Simulation summary

According to rev-vdW-DF2, the reaction SiHF3* → SiHF2* + F* on Ru/Si-terminated CsCl-type RuSi(110) (remark: not checked against measurements; a pose with a barely broken bond is lower) has an energy change of the surface reaction, each species adsorbed on its own of -0.53 eV.